Simulation summary

GGA-PBE run on Ni1 Pd1 (P-6m2), 1 + 1 superlattice finished: density of states N(E) averaged over approximately EF ± 0.4 eV = 1.650 states/eV per atom, spin polarization near the Fermi level = -68.78 %, largest atomic spin magnetic moment = 0.839 Bohr magnetons
GGA-PBE run on InNb3 (Pm-3n) (remark: doubtful: the average over energy may be far from the value at the Fermi level itself, and can even change the other way) finished: density of states N(E) averaged over approximately EF ± 0.4 eV = 1.307 states/eV per atom
RPBE run on Be1 Co1 Fe1 Si1 (F-43m) (remark: doubtful) finished: density of states N(E) averaged over approximately EF ± 0.4 eV = 0.531 states/eV per atom
LDA run on Hf1 N4 Zr3 (Cmmm) finished: density of states N(E) averaged over approximately EF ± 0.4 eV = 0.330 states/eV per atom
GGA-PBEsol run on tetragonal WSi2 (I4/mmm) finished: density of states N(E) averaged over approximately EF ± 0.4 eV = 0.130 states/eV per atom
PBE+D3(BJ) run on S1 Se7 Ta4 (Cm) (remark: doubtful) finished: density of states N(E) averaged over approximately EF ± 0.4 eV = 0.627 states/eV per atom
WC run on Ta1 W3 (R-3m) finished: density of states N(E) averaged over approximately EF ± 0.4 eV = 0.405 states/eV per atom
GGA-PBEsol run on Cr1 N2 W1 (Pmma) (remark: doubtful) finished: density of states N(E) averaged over approximately EF ± 0.4 eV = 0.619 states/eV per atom
LDA run on Re1 S2 Se1 Te1 Ti1 (P3m1), 2 + 2 superlattice finished: density of states N(E) averaged over approximately EF ± 0.4 eV = 0.760 states/eV per atom
GGA-PBE run on Co1 Fe1 Ni1 (I4mm) finished: density of states N(E) averaged over approximately EF ± 0.4 eV = 1.026 states/eV per atom, spin polarization near the Fermi level = -58.15 %, largest atomic spin magnetic moment = 2.600 Bohr magnetons
r²SCAN run on calcium diantimonide (CaSb2) (Cmcm) finished: density of states N(E) averaged over approximately EF ± 0.4 eV = 0.259 states/eV per atom
LDA (VWN) run on Fe1 Ni3 Pt1 Y1 (P-6m2) finished: density of states N(E) averaged over approximately EF ± 0.4 eV = 1.150 states/eV per atom, spin polarization near the Fermi level = -39.10 %, largest atomic spin magnetic moment = 2.490 Bohr magnetons
GGA-PBE run on Nb1 Pb2 S4 Ta1 (P-6m2), 1 + 1 superlattice finished: density of states N(E) averaged over approximately EF ± 0.4 eV = 0.323 states/eV per atom
r²SCAN run on Ag1 Cu1 Pd1 Sn1 (P21), 2 + 2 superlattice finished: density of states N(E) averaged over approximately EF ± 0.4 eV = 0.327 states/eV per atom
GGA-PBE run on C15 HfNi2 finished: density of states N(E) averaged over approximately EF ± 0.4 eV = 0.765 states/eV per atom
r²SCAN run on Ge1 Si1 W1 (Pmmn), 2 + 2 superlattice finished: density of states N(E) averaged over approximately EF ± 0.4 eV = 0.174 states/eV per atom
GGA-PBEsol run on Zr2Sn2S4SeTe3 (Cm), 1 + 1 superlattice finished: density of states N(E) averaged over approximately EF ± 0.4 eV = 0.268 states/eV per atom
LDA run on NbMoS4 (P-6m2) (remark: doubtful) finished: density of states N(E) averaged over approximately EF ± 0.4 eV = 0.362 states/eV per atom
LDA run on ZrSnS4 (C2/m) finished: density of states N(E) averaged over approximately EF ± 0.4 eV = 0.137 states/eV per atom
GGA-PBEsol run on Ni2In-type MnNiSi finished: density of states N(E) averaged over approximately EF ± 0.4 eV = 0.703 states/eV per atom, spin polarization near the Fermi level = -20.24 %, largest atomic spin magnetic moment = 2.274 Bohr magnetons
LDA run on NbMoSe2S2 (P3m1), 4 + 4 superlattice (remark: doubtful) finished: density of states N(E) averaged over approximately EF ± 0.4 eV = 0.401 states/eV per atom
r²SCAN run on Ag2 As1 Ba2 Bi1 (P-6m2), 1 + 1 superlattice finished: density of states N(E) averaged over approximately EF ± 0.4 eV = 0.065 states/eV per atom
GGA-PBE run on As1 Nb1 P1 Ta1 (Pmm2), 1 + 1 superlattice finished: density of states N(E) averaged over approximately EF ± 0.4 eV = 0.245 states/eV per atom
GGA-PBEsol run on Ni2 S1 Se1 (R3m), 2 + 2 superlattice finished: density of states N(E) averaged over approximately EF ± 0.4 eV = 0.539 states/eV per atom